First-principles data

A neutral Nb vacancy defect (VNb) (next to 14 Nb) in Nb5Au2 (I4/mmm) (niobium-rich, 35 atoms/cell) was studied in DFT (r2SCAN), where its defect formation energy equals 4.05 eV. Within DFT (r2SCAN), a neutral Ti vacancy in TiMoAl6 (P4/mmm) (32-atom cell, from the pure elements) is found to have a defect formation energy of 3.07 eV. Within DFT-PBEsol, a neutral Si vacancy defect (VSi) in Cu3SiTe4 (I-42m) (32-atom supercell, referenced to the pure elements) is found to have a defect formation energy of 1.73 eV. A neutral O interstitial (O_i) in K2CdAsH (P2_1/m) (30-atom supercell, referenced to the pure elements) was studied in r2SCAN+D3(BJ) (remark: doubtful: it includes the strain energy of another functional's geometry), where its defect formation energy equals -3.57 eV. Within SevenNet-l3i5 (machine-learned potential), a neutral Ir vacancy defect (VIr) (site 3 of 3) in Y2Ir4GaGe3 (P-4m2) (30-atom supercell, referenced to the pure elements) is found to have a defect formation energy of 1.01 eV. Within DFT (r2SCAN), a neutral Al vacancy defect (VAl) in Nb2NiAl3 (P6_3/mmc) (36-atom supercell, referenced to the pure elements) is found to have a defect formation energy of 3.39 eV. A neutral As vacancy defect (VAs) (site 4 of 8) in In3Ga3Al2As8 (R3m) (64-atom supercell, referenced to the pure elements) was studied in hybrid DFT (HSE06) (remark: doubtful: it includes the strain energy of another functional's geometry), where its defect formation energy equals 2.49 eV. A neutral Co vacancy defect (VCo) in LaCo2B2 (I4/mmm) (25-atom supercell, referenced to the pure elements) was studied in DFT (r2SCAN), where its defect formation energy equals 3.15 eV.